Computed values

Within PET-OMAD-S (machine-learned potential), Hf4C2AsSe [#187] is found to have a single-crystal elastic constant C44 of 146.3 GPa, a polycrystalline Poisson's ratio ν (Hill average) of 0.227, a longitudinal wave speed cL in a polycrystal of 5.127 km s⁻¹, a speed of sound (shear waves, polycrystal) of 3.045 km s⁻¹ and a θD from elastic constants of 403.1 K. YTiVIr2 [F222] was studied in DFT-PBEsol (remark: doubtful: it relaxed to a cell whose proportions differ from the given one's by over 8%), where its single-crystal elastic constant C33 equals 246.3 GPa, its single-crystal elastic constant C44 equals 47.61 GPa, its polycrystalline Poisson's ratio ν (Hill average) equals 0.362, its longitudinal wave speed cL in a polycrystal equals 4.795 km s⁻¹, its speed of sound (shear waves, polycrystal) equals 2.228 km s⁻¹ and its θD from elastic constants equals 284.2 K. Within hybrid DFT (HSE06), CsRb2Ag3Bi2 [#166] is found to have a bulk modulus B0 of 16 GPa. Within hybrid DFT (HSE06), a thin (100)-oriented layer of HfPt2Cu (~8 Å slab cut parallel to {110} of the tetragonal parent structure, with Zn occupying the outermost Cu sites) is found to have a DOS near EF (about ±0.2 eV) of 0.664 states/eV per atom.